r²SCAN+rVV10 run on bare W(110), reaction MoF6 → MoF5* + F* at a full inhibitor layer of acetylacetone (enol) (bound by Hacac → C5H7O2* + ½ H2; 2.7 per nm²), 1.48 nm² cell (remark: the inhibitors move aside, over an unknown barrier) finished: Bader charge on the reacting W atom in the transition state = 0.16 e, Bader charge on the reacting Mo atom in the transition state = 2.38 e, Bader charge on the reacting F atom in the transition state = -0.72 e